We ran PET-MAD-S 1.6 (machine-learned potential) on PbSnS<sub>2</sub> [Pmmn, No. 59] and found that its formation energy from the elements is -0.56 eV/atom. We ran DFT-PBEsol on germanium substituting for silicon (site 1 of 3) in Co<sub>2</sub>Ni<sub>3</sub>Si<sub>10</sub> [I4/mmm, No. 139] (Ge doping level: 5%) and found that its density of states within about 0.4 eV of the Fermi energy is 0.188 states/eV per atom. We ran optB88-vdW on a neutral missing palladium atom in PdCuAl<sub>2</sub> [P4/mmm, No. 123] (supercell size: 32 atoms, reference: pure elements) (remark: doubtful: it includes the strain energy of another functional's geometry) and found that its E<sub>form</sub> is 1.24 eV. We ran DFT-r2SCAN on a neutral missing germanium atom in SrNiSn<sub>2</sub>Ge [I4mm, No. 107] (25-atom simulation cell) and found that its density of states within about 0.4 eV of the Fermi energy is 0.363 states/eV per atom. When a (100)-oriented surface of Ti<sub>5</sub>In<sub>2</sub>Sb [I4/mmm, No. 139] (6.2 Å thin film) is calculated with HSE12s, the workfunction is 4.22 eV. We ran DFT-HSE06 on a neutral Pd vacancy (site 5 of 5) in Pd12AgSn3 [P4/mmm] (32-atom cell, from the pure elements) (remark: doubtful: it includes the strain energy of another functional's geometry) and found that its E<sub>form</sub> is 1.23 eV. When NbRh3 [Pm-3m] is calculated with vdW-DF-cx, the density of states within about 0.4 eV of the Fermi energy is 0.637 states/eV per atom. When a neutral aluminum-on-yttrium antisite defect in YRhAl<sub>5</sub> [P4/mmm, No. 123] (56-atom simulation cell) is calculated with DFT-HSE06, the density of states within about 0.4 eV of the Fermi energy is 0.242 states/eV per atom. When a (001)-oriented surface of LaBiO<sub>4</sub> [C2/c, No. 15] (4.1 Å thin film) is calculated with DFT-HSE06, the theoretical band gap E<sub>g</sub> is 2.57 eV. We ran PET-OMat-S (machine-learned potential) on a neutral sulfur-on-lead antisite defect in PbSnSSe [P2<sub>1</sub>/m, No. 11] (supercell size: 32 atoms, reference: pure elements) and found that its E<sub>form</sub> is 2.27 eV. When a (100)-oriented surface of marcasite-type ruthenium dinitride (8.1 Å thin film) is calculated with DFT-r2SCAN (remark: doubtful: it includes the strain energy of another functional's geometry), the surface energy γ is 2.54 J m⁻². When ordered Al<sub>0.5</sub>In<sub>1.5</sub>B<sub>2</sub>Sb<sub>3</sub>As [Cm, No. 8] is calculated with r2SCAN+rVV10, the mean separation ⟨d⟩ between indium and its 4 closest neighbors is 2.654 angstrom and the mean separation ⟨d⟩ between aluminum and its 4 closest neighbors is 2.602 angstrom.